Calculated properties

According to WC, AuAlS2 (P42/m) has a hole effective mass (harmonic mean over directions) of 0.926 m0. At the DFT (PBEsol) level, orthorhombic GeTiO4 (Pmmm) shows a hole effective mass (harmonic mean over directions) of 1.680 m0.